DFT results

Calculations on 1T-silicon ditelluride with r²SCAN+rVV10 yield a lattice constant a of 3.784 Å, a lattice constant c of 6.762 Å, a density of 5.610 g/cm³, a mean distance to the nearest neighbour of 2.714 Å, a shortest distance from Si to its first shell of neighbours of 2.714 Å and a longest distance from Si to its first shell of neighbours of 2.714 Å. In the lab, SiTe2 (CdI2 type, P-3m1) shows a density of 4.39 g/cm³ (pycnometry).